Simulation summary

According to r2SCAN, a (111) slab of InOY$_{3}$ in Pm$\bar{3}$m (outermost layer a half-occupied layer of O, subsurface Y$_{3}$In) has an outward displacement of the outermost O atoms relative to the slab centre of -0.41 Å.
At the r2SCAN level, a (10$\bar{1}$) slab of AgAsSe in P2$_{1}$ (outermost layer Ag, subsurface AsSe) shows an outward displacement of the outermost Ag atoms relative to the slab centre of -1.28 Å.
According to r2SCAN, a (10$\bar{1}$1) slab of Pr$_{5}$Sn$_{3}$ in P6$_{3}$/mcm (outermost layer a half-occupied layer of Pr, subsurface Sn, Pr, PrSn, Pr, Sn and 2 Pr) has an outward displacement of the outermost Pr atoms relative to the slab centre of -0.37 Å.
According to r2SCAN+rVV10, a (101) slab of cesium hydrosulfide in I4/m (outermost layer Cs, subsurface CsS$_{2}$H) has an outward displacement of the outermost Cs atoms relative to the slab centre of -0.04 Å.
According to r2SCAN+rVV10, a (110) slab of Cd$_{2}$SSe in I$\bar{4}$2d (outermost layer Cd2SSe, subsurface Cd2SSe) has an outward displacement of the outermost Cd atoms relative to the slab centre of -0.49 Å, an outward displacement of the outermost Se atoms relative to the slab centre of 0.23 Å and an outward displacement of the outermost S atoms relative to the slab centre of 0.14 Å.
According to r2SCAN, a (100) slab of tetragonal caesium bifluoride (outermost layer F, subsurface CsH) has an outward displacement of the outermost F atoms relative to the slab centre of -0.19 Å.
According to r2SCAN+rVV10, a (10$\bar{1}$) slab of C$_{13}$H$_{14}$Cl$_{2}$N$_{2}$Zn in P2$_{1}$/m (outermost layer 2 H, subsurface 2 H (out of C$_{3}$H$_{4}$Cl), Cl, 2 C, C$_{3}$H$_{2}$Cl (out of C$_{3}$H$_{4}$Cl), ZnC$_{2}$H$_{2}$, C$_{2}$H, H, 2 C and C$_{2}$N$_{2}$H$_{4}$) has an outward displacement of the outermost H atoms relative to the slab centre of 0.12 Å.
According to r2SCAN, a (0001) slab of BaMg$_{2}$O$_{8}$P$_{2}$ in R$\bar{3}$ (outermost layer a half-occupied layer of Ba, subsurface O) has an outward displacement of the outermost Ba atoms relative to the slab centre of -0.47 Å.